Computed values

Within r²SCAN+D3(BJ), a nanosheet of ClHOTh [R-3m, no. 166] (2 layers) is found to have a height between the outermost atoms of 17.34 Å and a mean spacing of the layers of 10.12 Å.
Within r²SCAN, the point defect P_Te in a sheet of GeTe3Ti (1 in 24) is found to have a height between the outermost atoms of 3.705 Å and a mean distance from the doped site to its 3 nearest neighbours of 2.373 Å.
Within HSE, the neutral point defect V_Bi (next to 3 I, 2 S and 1 Te) in a sheet of Bi2I2STe (36-atom cell) is found to have a height between the outermost atoms of 4.187 Å, a mean outward shift of the defect site's first shell of neighbours of -0.338 Å and a largest shift of a host atom of 2.948 Å.
The neutral point defect V_S (site 8 of 9) in a sheet of Mo3S9SeW2 (30-atom cell) was studied in HSE, where its height between the outermost atoms equals 3.448 Å, its mean outward shift of the defect site's first shell of neighbours equals -0.001 Å and its largest shift of a host atom equals 0.125 Å.
Within r²SCAN, the point defect Ga_W in a sheet of SeTeW (6.25% Ga) is found to have a height between the outermost atoms of 3.779 Å, a mean distance from the doped site to its 8 nearest neighbours of 2.883 Å and a change in area per atom of 1.571 %.
Within GGA-PBEsol, a neutral V vacancy in a sheet of HfVS2Se2 (36-atom cell) is found to have a height between the outermost atoms of 3.274 Å, a mean outward shift of the defect site's first shell of neighbours of 0.147 Å and a largest shift of a host atom of 0.284 Å.
Within HSE, the neutral point defect V_Se in a sheet of ordered GaTe0.5Se0.5 (32-atom cell) is found to have a height between the outermost atoms of 5.286 Å, a mean outward shift of the defect site's first shell of neighbours of -0.259 Å and a largest shift of a host atom of 0.653 Å.
Within GGA-PBEsol, a neutral S vacancy (next to 1 S) in a sheet of AsS2 (30-atom cell) is found to have a height between the outermost atoms of 2.937 Å and a largest shift of a host atom of 1.028 Å.
A neutral W vacancy (12-fold site) in a sheet of WSTe (36-atom cell) was studied in HSE, where its height between the outermost atoms equals 3.707 Å and its largest shift of a host atom equals 0.246 Å.
Within r²SCAN, the neutral point defect V_Te (site 3 of 3) in a sheet of Ta2Te3 (30-atom cell) is found to have a height between the outermost atoms of 4.148 Å, a mean outward shift of the defect site's first shell of neighbours of 0.033 Å and a largest shift of a host atom of 0.085 Å.
The neutral point defect As_Sb (3-fold site) in a sheet of AsS6Sb3 (40-atom cell) was studied in GGA-PBEsol, where its height between the outermost atoms equals 5.296 Å, its mean outward shift of the defect site's first shell of neighbours equals -0.100 Å and its largest shift of a host atom equals 0.165 Å.
Within r²SCAN, the neutral point defect V_Ge in a sheet of germanium(II) sulfide (GeS) (32-atom cell) is found to have a height between the outermost atoms of 1.529 Å, a mean outward shift of the defect site's first shell of neighbours of -0.039 Å and a largest shift of a host atom of 0.120 Å.